Simulation summary

rSCAN predicts that NaGeCl3 (space group No. 161) has a V/N of 29 Å³/atom.